DFT results

With r2SCAN+rVV10, we obtain for a Ta atom (bonded to 5 N, and to O of the surface) of intact adsorbed Ta(NMe2)5 on dried amorphous SiO2, with strained, exposed Si and 1.4 free OH per nm² (coverage 0.69 per nm²) (remark: one small patch, and a learned potential made the glass; the surface is metastable, as it has a lower form; at best metastable, as a reacted form is lower) a shortest Ta–N bond of 1.99 Å, a longest Ta–N bond of 2.28 Å, a distance from adsorbate Ta to the bonded surface O atom of 2.18 Å and a Δz above the uppermost heavy atom of the adsorbate-free surface of 1.6 Å. With r2SCAN+rVV10, we obtain for a surface Ta atom (bonded to 5 N, and to Cl and Ta of the adsorbate; 0.5 Å below the adsorbate-free surface's top heavy atom; one of 2 alike) beside intact adsorbed TaCl5 on clean, distorted cubic TaN(100) surface (coverage 0.65 × 10¹⁴ cm⁻²) (remark: the thin slab distorts; the surface is metastable, as it has a lower form) a shortest Ta–N bond of 2.22 Å, a longest Ta–N bond of 2.34 Å, a surface–adsorbate Ta–Cl bond length of 2.44 Å and a d(Ta_surf–Ta_ads) of 2.83 Å. Calculations on a Ta atom (in C12H29N3Ta; bonded to 3 N, and to 2 O of the surface) of the adsorbed product of the step O-H* + Ta(NtBu)(NEt2)3 → O-Ta(NtBu)(NEt2)2* + HNEt2 on OH-terminated amorphous HfO2 (6.7 OH nm⁻²) (coverage 0.84 × 10¹⁴ cm⁻²) with r2SCAN+rVV10 (remark: one small patch, and a learned potential made the glass; the product may have lower forms) yield a shortest Ta–N bond of 1.77 Å, a longest Ta–N bond of 2.04 Å, a closest Ta–O contact distance to the surface of 2.07 Å, a longest adsorbate–surface Ta–O bond of 2.19 Å and a Δz above the uppermost heavy atom of the adsorbate-free surface of 0.9 Å.